First-principles data

| compound | space group | case | functional | result |
|---|---|---|---|---|
| SnInRhSr | R3m | - | r2SCAN | N(E<sub>F</sub>) with SOC 0.52 per eV per atom |
| NpKCs<sub>2</sub>O<sub>5</sub> | Immm | - | r2SCAN | splitting of the top two valence bands 0.07 eV |
| Ca<sub>4</sub>Sb<sub>3</sub> | Pbam | Mössbauer hyperfine parameters of 121Sb | r²SCAN+rVV10 | ⟨δ⟩ relative to InSb 1.10 mm/s |
| CdSrCs<sub>2</sub>Sb<sub>2</sub> | Pmc2<sub>1</sub> | - | r²SCAN+rVV10 | c-axis hole effective mass 0.24 m0; a-axis hole effective mass 0.99 m0; m<sub>h</sub>* along b 1.5 m0 |
| FrGeAt<sub>3</sub> | R3m | - | r²SCAN shifted to the HSE06 gap+SOC | calculated absorption onset energy minus bandgap 0.08 eV; direct absorption edge (α = 10 μm⁻¹) 1.24 eV; α at 589 nm (direct transitions only) 31 per μm; ideal solar cell efficiency for a 0.5 μm thick absorber with direct absorption only 11.2 % |
| Sn<sub>13</sub>Ni<sub>4</sub>Yb<sub>7</sub> | P4/m | - | r2SCAN | ⟨q<sub>Bader</sub>⟩(Yb) 1.35 e; ⟨q<sub>Bader</sub>⟩(Ni) -0.62 e; ⟨q<sub>Bader</sub>⟩(Sn) -0.54 e |
| Ga<sub>2</sub>IrSc<sub>8</sub> | C2/m | - | r2SCAN | N(E<sub>F</sub>) with SOC 0.45 per eV per atom |
| HfInCuSe<sub>4</sub> | Imma | - | r²SCAN shifted to the HSE06 gap | refractive index in the long-wavelength limit 3.21; electronic dielectric constant 10.3; real part of the complex refractive index at 589 nm 3.71; long-wavelength Δn 0.291; Δn(589 nm) 0.485; direct absorption edge (α = 1 μm⁻¹) 0.92 eV |